DFT (r2SCAN) gives tetragonal MgZr2Cu2 (P4_2/mnm) a magnetic polarization J of 0.13 T and a spin polarization at the Fermi level of 35 %.